With scalar-relativistic r2SCAN, we obtain for an isolated pair of neutral Sc and Fe atoms (lowest electronic state found, spin-unrestricted) an expectation value of the S² operator with the atoms 1.8 Å apart of 1.14.

Calculations on an isolated neutral C–Se atom pair (most stable electronic state found within the spin-unrestricted approach) with scalar-relativistic r2SCAN yield an expectation value of the S² operator with the atoms 0.9 Å apart of 0.00, an expectation value of the S² operator with the atoms 1 Å apart of 0.00, an expectation value of the S² operator with the atoms 1.1 Å apart of 0.00, an expectation value of the S² operator with the atoms 1.2 Å apart of 0.00, an expectation value of the S² operator with the atoms 1.3 Å apart of 0.00 and an expectation value of the S² operator with the atoms 1.4 Å apart of 0.00.

Calculations on an isolated pair of neutral Sn and Ta atoms (lowest electronic state found, spin-unrestricted) with scalar-relativistic r2SCAN yield an expectation value of the S² operator with the atoms 0.4 Å apart of 4.22, an expectation value of the S² operator with the atoms 0.45 Å apart of 0.75, an expectation value of the S² operator with the atoms 0.5 Å apart of 0.76, an expectation value of the S² operator with the atoms 0.6 Å apart of 0.76, an expectation value of the S² operator with the atoms 0.7 Å apart of 0.76 and an expectation value of the S² operator with the atoms 0.8 Å apart of 0.76.

Calculations on an isolated pair of neutral Ge and Rh atoms (lowest electronic state found, spin-unrestricted) with scalar-relativistic r2SCAN yield an expectation value of the S² operator with the atoms 0.3 Å apart of 0.75, an expectation value of the S² operator with the atoms 0.35 Å apart of 0.76, an expectation value of the S² operator with the atoms 0.4 Å apart of 0.76, an expectation value of the S² operator with the atoms 0.45 Å apart of 0.76, an expectation value of the S² operator with the atoms 0.5 Å apart of 3.75 and an expectation value of the S² operator with the atoms 0.6 Å apart of 0.76.

Calculations on an isolated neutral K–Os atom pair (most stable electronic state found within the spin-unrestricted approach) with scalar-relativistic r2SCAN yield an expectation value of the S² operator with the atoms 0.7 Å apart of 0.75, an expectation value of the S² operator with the atoms 0.8 Å apart of 0.75, an expectation value of the S² operator with the atoms 0.9 Å apart of 0.76, an expectation value of the S² operator with the atoms 1 Å apart of 0.75, an expectation value of the S² operator with the atoms 1.1 Å apart of 0.76 and an expectation value of the S² operator with the atoms 1.2 Å apart of 0.76.

Calculations on an isolated neutral Fe–Pb atom pair (most stable electronic state found within the spin-unrestricted approach) with scalar-relativistic r2SCAN yield an expectation value of the S² operator with the atoms 2.4 Å apart of 3.39.

Calculations on an isolated neutral F–Na atom pair (most stable electronic state found within the spin-unrestricted approach) with scalar-relativistic r2SCAN yield an expectation value of the S² operator with the atoms 0.35 Å apart of 0.47, an expectation value of the S² operator with the atoms 0.4 Å apart of 0.00, an expectation value of the S² operator with the atoms 0.45 Å apart of 0.00, an expectation value of the S² operator with the atoms 0.5 Å apart of 0.00, an expectation value of the S² operator with the atoms 0.6 Å apart of 0.00 and an expectation value of the S² operator with the atoms 0.7 Å apart of 0.00.

Calculations on an isolated neutral Pd–Ta atom pair (most stable electronic state found within the spin-unrestricted approach) with scalar-relativistic r2SCAN yield an expectation value of the S² operator with the atoms 0.9 Å apart of 3.82, an expectation value of the S² operator with the atoms 1 Å apart of 3.81, an expectation value of the S² operator with the atoms 1.1 Å apart of 3.80, an expectation value of the S² operator with the atoms 1.2 Å apart of 3.76, an expectation value of the S² operator with the atoms 1.3 Å apart of 3.76 and an expectation value of the S² operator with the atoms 1.4 Å apart of 3.76.

Calculations on an isolated pair of neutral Mg and Cl atoms (lowest electronic state found, spin-unrestricted) with scalar-relativistic r2SCAN yield an expectation value of the S² operator with the atoms 1.5 Å apart of 0.75, an expectation value of the S² operator with the atoms 1.6 Å apart of 0.75, an expectation value of the S² operator with the atoms 1.8 Å apart of 0.75 and an expectation value of the S² operator with the atoms 2 Å apart of 0.75.

Calculations on an isolated neutral Fe–Lu atom pair (most stable electronic state found within the spin-unrestricted approach) with scalar-relativistic r2SCAN yield an expectation value of the S² operator with the atoms 0.7 Å apart of 0.75, an expectation value of the S² operator with the atoms 0.8 Å apart of 0.75, an expectation value of the S² operator with the atoms 0.9 Å apart of 0.75, an expectation value of the S² operator with the atoms 1 Å apart of 0.76, an expectation value of the S² operator with the atoms 1.1 Å apart of 0.76 and an expectation value of the S² operator with the atoms 1.2 Å apart of 0.76.

Calculations on an isolated pair of neutral He and Ca atoms (lowest electronic state found, spin-unrestricted) with scalar-relativistic r2SCAN yield an expectation value of the S² operator with the atoms 2 Å apart of 0.00, an expectation value of the S² operator with the atoms 2.2 Å apart of 0.00, an expectation value of the S² operator with the atoms 2.4 Å apart of 0.00, an expectation value of the S² operator with the atoms 2.6 Å apart of 0.00, an expectation value of the S² operator with the atoms 2.8 Å apart of 0.00 and an expectation value of the S² operator with the atoms 3 Å apart of 0.00.

With scalar-relativistic r2SCAN, we obtain for an isolated neutral Kr–Ir atom pair (most stable electronic state found within the spin-unrestricted approach) an expectation value of the S² operator with the atoms 0.35 Å apart of 3.86, an expectation value of the S² operator with the atoms 0.4 Å apart of 0.75, an expectation value of the S² operator with the atoms 0.45 Å apart of 0.76, an expectation value of the S² operator with the atoms 0.5 Å apart of 0.76, an expectation value of the S² operator with the atoms 0.6 Å apart of 0.75 and an expectation value of the S² operator with the atoms 0.7 Å apart of 0.75.